{"compound": "Ta3Nb2W", "space_group": "Cmmm", "method": "r2SCAN", "density ρ [g/cm^3]": 14.35, "mean nearest-neighbour distance [Å]": 2.812, "cell length a [Å]": 4.641, "unit-cell parameter b [Å]": 13.95, "lattice constant c [Å]": 3.263, "mean nearest-neighbour (NN) distance of niobium for a coordination number of 8 [Å]": 2.852}
{"compound": "orthorhombic ordered MgSe₀.₅S₀.₅", "space_group": "Pmc2₁", "method": "r2SCAN", "density ρ [g/cm^3]": 2.726, "mean nearest-neighbour distance [Å]": 2.479, "mean nearest-neighbour (NN) distance of selenium for a coordination number of 4 [Å]": 2.562, "mean nearest-neighbour (NN) distance of sulfur for a coordination number of 4 [Å]": 2.458}
{"compound": "rhombohedral Cd₂AuZn₃", "space_group": "R-3m", "method": "r2SCAN", "density ρ [g/cm^3]": 10.01, "mean nearest-neighbour distance [Å]": 2.747, "cell length a [Å]": 5.310, "lattice constant c [Å]": 12.59, "⟨dNN⟩ (Cd site, 16-fold coordination) [Å]": 3.115}
{"compound": "Cd5S2Se2Te", "space_group": "R3m", "method": "r2SCAN", "density ρ [g/cm^3]": 5.294, "mean nearest-neighbour distance [Å]": 2.609, "cell length a [Å]": 4.323, "lattice constant c [Å]": 53.01, "⟨dNN⟩ (Cd site, 4-fold coordination) [Å]": 2.652}